Calculated properties

Q: What does r²SCAN give for CuSb in Cmcm?
A: The magnitude of e²qQ/h at the Sb site is 325 MHz and the highest NQR transition frequency for Sb is 97.5 MHz.